Simulation summary

Within DFT (r2SCAN), ScVO4 [P2/c] (at 3 GPa) is found to have a softest optical mode frequency at q = 0 (negative if unstable) of 104.9 1/cm, an ε∞ (isotropic average) of 6.070 and a polarization-averaged long-wavelength refractive index of 2.464.